Formula	Symmetry	Case	Method	Remark	Defect formation enthalpy ΔHf [eV]
monoclinic Cd₄S₃Se	Pm, no. 6	neutral cadmium interstitial (Cdᵢ), 32-atom cell, chemical potentials of the pure elements	DFT-HSE06	doubtful: it includes the strain energy of another functional's geometry	2.49